monoclinic Cs3Bi2NbV2O12 (Cc, no. 9) by r2SCAN -> calculated density 5.38 g/cm³, energy relative to competing phases 29 meV per atom, E_coh 5.10 eV/atom
hexagonal InAl11O17 (indium aluminum oxide) (P63/mmc, no. 194) by Boltzmann equation in r2SCAN -> relative coherence contribution to the lattice thermal conductivity at room temperature (BTE, r2SCAN) 13.04 %, ⟨Γ/ω⟩ (phonon BTE, r2SCAN, 300 K) 1.47 %
KNaCuAsS4 (I-4), temperature: 300 by Boltzmann equation in PET-MAD, on a structure that the potential relaxed and DFT didn't -> mean relative phonon linewidth at room temperature (BTE, machine-learning potential) 9.45 %
orthorhombic Cs2HgSiTe4 (Fddd, no. 70) by r2SCAN+rVV10 -> calculated energy gap 1.48 eV
orthorhombic beryllium diphosphide (BeP2) (Pna21, no. 33), start: r²SCAN by GW (G0W0@r2SCAN) -> calculated energy gap 2.25 eV
Sc2Tc3Ru (P63/mmc), (10-12) surface by r2SCAN -> surface energy per unit area 2.38 J/m^2
orthorhombic Y4In2O9 (yttrium indium oxide) (Cmc21, no. 36) by HSE06 -> mean atomic volume 14.2 Å³/atom
trigonal ordered Ga0.2Al0.8 (P-3m1, no. 164) by r2SCAN -> Fermi velocity (RMS average) 12.92 10⁵ m/s, intraband plasma frequency for a-axis polarisation 10.08 eV, ω_p,b 10.08 eV, ħω_p,c 9.62 eV